Computed values

Task: estimate the HSE06 result for ordered K₁.₅Rb₀.₅Al₂As₂O (P1, triclinic).
Answer: mixing energy relative to Rb₂Al₂As₂O and K₂Al₂As₂O in the C2/m structure 1.945 meV/atom

Q: What does CAM-B3LYP give for KRbAl2As2O (P-1) (remark: doubtful: it includes the strain energy of another functional's geometry)?
A: The mixing energy relative to Rb₂Al₂As₂O and K₂Al₂As₂O in the C2/m structure is 2.535 meV/atom.